Compound	Space group	Case	Functional	Remark	Result
NH3 adsorbed on bare rutile TiO2(110)	-	coverage 0.87 per nm², intact	rev-vdW-DF2//r²SCAN+rVV10	depends on the slab's thickness	ΔE_ads (negative means binding) -1.28 eV
gas-phase dissociative electron attachment e⁻ + MoCp2F → MoCp2 + F⁻	-	-	ωB97M-V//ωB97X-D3(BJ)	not checked against measurements	thermodynamic energy threshold E_thr at 0 K 1.15 eV
short-circuited Mo(110)/Hf0.5Zr0.5O2(001)/Mo(110) capacitor with a polar Pca2_1 film	-	8 cation planes thick, ordered alloy, bcc Mo strained to fit the film, abrupt single-domain model, polarization counted from cubic fluorite, with Nb in place of all the outermost cations and 1/2 O added for each outermost cation at its top interface, polarized away from the top interface	r²SCAN+rVV10	not checked against measurements	out-of-plane E-field in the film (negative if depolarizing) -3.5 MV/cm
α-quartz SiO2	P3221	Al on Si's site next to F on O's site, charge +1, spin 1/2, about C1 symmetry, nucleus: O with 1 Si at 1.63 Å and 1 Al at 1.70 Å, 2.62 Å from the atom with the most spin	hybrid DFT (HSE06)	HSE06, which gave the structure, may spread the hole too far	¹⁷O A-tensor eigenvalue of smallest magnitude 32.9 MHz; oxygen-17 hyperfine interaction tensor eigenvalue with the middle absolute value 33.8 MHz; ¹⁷O A-tensor eigenvalue of largest magnitude -131 MHz; core correction A_1c to the ¹⁷O Fermi-contact hyperfine coupling 46.0 MHz
surface reaction CH2NH2* → CH2NH* + H* on the Ni-terminated δ-Ni2Si(100) surface (axes b < a < c)	-	-	RPBE//rev-vdW-DF2	-	activation energy from the adsorbed reactant 1.04 eV
isolated neutral P–La atom pair	-	zero of energy at infinitely separated atoms, lowest electronic state obtained	scalar-relativistic Hartree-Fock	not checked against measurements	pair potential V(r) at r = 2 Å 1.274 eV; pair potential V(r) at r = 2.2 Å -0.467 eV
adsorbate-free TiN(100)	-	ordered monolayer of the phosphonic acid C18H39O3P (R-PO(OH)2 → RPO3* + H2, R = octadecyl), 4.48 molecules/nm², 2 per cell	rev-vdW-DF2	not checked against measurements	WF of the uncoated surface 3.19 eV
isolated neutral Se–Cs atom pair	-	zero of energy at infinitely separated atoms, lowest electronic state obtained	scalar-relativistic LDA	not checked against measurements	pair potential V(r) at r = 0.3 Å 10837.3 eV; pair potential V(r) at r = 0.35 Å 7377.0 eV; pair potential V(r) at r = 0.4 Å 5104.1 eV; pair potential V(r) at r = 0.45 Å 3600.6 eV; pair potential V(r) at r = 0.5 Å 2632.9 eV; pair potential V(r) at r = 0.6 Å 1512.0 eV
Hf9Ni11	I4/m	after r2SCAN structural relaxation	DFT (PBEsol)	-	⟨v_F⟩ 2.67 ×10⁵ m/s
wurtzite BeO	P6_3mc	Zn-for-Be substitution (Zn_{Be}), direction-averaged, q = -2, n_def = 1e20 cm⁻³, carrier-phonon scattering not included	PBEsol (partly with r²SCAN force constants) + T-matrix and Boltzmann transport	the same calculation in r2SCAN missed its lab check on dopants that give free carriers; the defect's scattering is probably a little low	lattice contribution to the thermal conductivity at 200 K 135 W/m-K; lattice contribution to the thermal conductivity at 400 K 94.0 W/m-K; lattice contribution to the thermal conductivity at 600 K 74.0 W/m-K
Si2Ti	Cmcm	diffusion of interstitial O, fastest direction: [001], at 1 bar H2O and 1 bar H2, dilute limit, compound formation neglected	PBEsol + harmonic transition-state theory on rescaled r²SCAN geometries and vibrations	not checked against measurements; reaching this path from the most stable site may cost more	base-10 logarithm of the permeability in atoms per meter per second at 100 °C -13.0; base-10 logarithm of the permeability in atoms per meter per second at 400 °C 1.8; base-10 logarithm of the permeability in atoms per meter per second at 800 °C 8.8
amorphous phase of InGaZnO4 (270 K/ps quench)	-	Zn atom (bonded to 5 O; to 4 O without the defect; 3.99 Å from the defect) at interstitial H (charge -1; as H on metal; nearest metals Zn at 1.6 Å, In at 1.8 Å, Zn at 3.0 Å, Ga at 3.2 Å and In at 3.3 Å)	HSE06 on r²SCAN geometries	such values missed their lab check; a learned potential made the glass; usually not the lowest form at this charge; includes a lasting rearrangement of the glass	⁶⁷Zn quadrupole coupling constant (C_Q) 19.5 MHz
SiHCl3_ad → SiCl3_ad + H_ad on PtSi (011) (Si-terminated, axes b < a < c)	-	-	rev-vdW-DF2	-	d(Si–H) at the transition state for the bond being cleaved 1.63 Å; magnitude of the imaginary frequency at the transition state in the rigid-slab approximation 100 cm-1; net adsorbate charge at the transition state from Bader analysis -0.28 e; zero-point energy contribution to the forward activation barrier -0.09 eV
dissociation of adsorbed SiO into O* and Si* on Mo(110) at an O precoverage of 10.7 nm⁻²	-	lateral cell area: 1.12 nm²	rev-vdW-DF2	this method missed its lab check on clean surfaces' barriers; the layer has a lower arrangement that the search missed; the saddle has no imaginary mode on a rigid slab; the layer rearranges into a higher form than its reference, and a lower one may exist; any barrier to entering the layer is left out	E_a,app (from the gas-phase reactant) -2.07 eV
a-InGaZnO (In:Ga:Zn = 3:1:2)	-	O atom (bonded to 2 In and 2 Zn; 3.30 Å from the defect) at an O vacancy (charge +2; the missing O was bonded to 1 In, 1 Ga and 2 Zn; nearest metals Zn at 2.0 Å, Zn at 2.3 Å, In at 2.6 Å, Ga at 2.6 Å and In at 3.3 Å)	LAK on r²SCAN geometries	such values missed their lab check; a learned potential made the glass; the sign means little, as η is near 1	C_Q(¹⁷O) -1.16 MHz
yttrium-doped wurtzite AlN (8.33% of cation sites) with dopants filling consecutive basal planes in turn	-	relaxed lattice, Al44Y4N48 simulation cell, single ferroelectric domain	DFT (r2SCAN)	the same calculation in r2SCAN+rVV10 missed its lab check	d33 6.3 pm/V; d31 -2.6 pm/V; d15 -4.0 pm/V; effective thin-film piezoelectric constant d33,f, clamped in plane, along c 4.53 pm/V